Computed values

| Compound | Symmetry | experiment | Functional | E_form [eV/atom] |
|---|---|---|---|---|
| SnS2O7 | Cc | - | PBE | -1.3 |
| Cl3Lu | Immm, no. 71 | Cl3Lu (monoclinic AlCl3 type, C2/m): formation enthalpy -986 kJ/mol (298 K, calorimetry) | PBE | -2.2 |
| BaMn2O6Sr | Fm-3m, no. 225 | - | r2SCAN | -2.5 |
| AgBaO2 | P4/mmm, no. 123 | - | r2SCAN | -1.5 |
| Ba2BiLaO6 | P21/c, no. 14 | - | r2SCAN | -2.6 |
| Fe2Ni3O8Tc | R-3m, no. 166 | - | r2SCAN | -1.5 |
| RbInH4 | I41/a | - | r2SCAN | -0.1 |
| BaLi2N4Sn2 | C2/m, no. 12 | - | r2SCAN | -0.4 |
| RbGdCl4 | P-1 | - | r2SCAN | -2.5 |
| Br3CsIn | Fm-3m, no. 225 | - | HSEsol | -1.3 |
| Al2La | I41/amd, no. 141 | Al2La (Fd-3m): formation enthalpy -150.62 kJ/mol (298 K) | r2SCAN | -0.5 |
| Ca4FeO5 | R-3m | - | r2SCAN+U+rVV10 | -2.9 |
| NaO6OsRb2 | Fmm2, no. 42 | - | r2SCAN | -1.4 |
| Na2FeS2 | Ibam | - | PBE | -0.8 |
| BiO3Pd | Cmcm, no. 63 | - | r2SCAN+rVV10 | -0.9 |
| Fe2ScSi2Ti | Pmn21, no. 31 | - | PBE | -0.7 |
| CCl2Gd2 | P3m1, no. 156 | - | r2SCAN+rVV10 | -1.7 |
| LiNaSnTe2 | P4/nmm, no. 129 | - | HSEsol | -0.8 |
| CsPd3TlPb4 | Pmmm | - | r2SCAN | -0.1 |
| Br6Ra2Ru | Fm-3m, no. 225 | - | r2SCAN+rVV10 | -1.8 |
| Cl6Cs2Pd | I4/mmm, no. 139 | - | r2SCAN+rVV10 | -1.4 |
| NdZrAs | P4/nmm | - | r2SCAN+rVV10 | -1.2 |
| LiMn2N3 | Cmc21 | - | r2SCAN | -0.4 |
| BrCuHgS | Pmma, no. 51 | - | r2SCAN+rVV10 | -0.4 |